Computed values

Sc5RuAu4 in P4/mmm was studied in SCAN+rVV10, where its mean density of states in a window of roughly ±0.2 eV centred on EF equals 0.585 states/eV per atom. Within r2SCAN+rVV10, Nb3VAu2 in C2/m is found to have a volume per atom of 16.7 Å³/atom. rutile SnO2 (+3% biaxial strain in the (100) plane, other dimensions held) was studied in DFT-HSE06, where its effective mass of electrons equals 0.20 m0. Experimentally, unstrained SnO2 (P42/mnm) has an electron mass of 0.3 m_e (density-of-states). dolomite CaMgC2O6 in R-3 (+1.6% uniaxial strain along [11-20]) was studied in DFT-r2SCAN (remark: doubtful: two programs disagree under PBEsol), where its effective mass of electrons equals 1.65 m0. Within DFT-PBEsol, PdCo3SiGe3 in Cm (-0.8% biaxial strain in the (100) plane) is found to have a mean density of states in a window of roughly ±0.2 eV centred on EF of 0.531 states/eV per atom, a total energy per atom referenced to zero strain of 1.083 meV/atom and a mean in-plane stress (negative in compression) of -1.727 GPa. Within PET-MAD-S 1.6 (machine-learned potential), In3Al4P4As3 in R3m (at 6 GPa) is found to have a volume per atom of 22.0 Å³/atom. rock-salt SrS in Fm-3m was studied in DFT (LDA), where its effective mass of electrons equals 0.41 m0. Within DFT-PBEsol, La3Rh4Ge4 in Immm (+1.5% biaxial strain in the (001) plane) is found to have a volume per atom of 20.2 Å³/atom. Mg3LuAl2N3O3 in C2/m was studied in AM05 (remark: doubtful), where its harmonic average of the effective mass of holes over crystal directions equals 0.435 m0. Nb2S5 in Pnma was studied in DFT-HSE06, where its computed direct gap Eg,dir equals 1.522 eV and its median optical excitation energy equals 3.767 eV. A15 Nb3Sn was studied in PBEsol+DMFT, where its largest long-lived d-shell local moment in the paramagnetic state equals 0.182 μ_B, its largest unscreened (instantaneous) d-shell local moment equals 1.746 μ_B and its quasiparticle mass renormalisation equals 1.137. Within PET-OMat-S (machine-learned potential), Ag2HgBr2I2 in P1 is found to have a compression modulus of 10 GPa.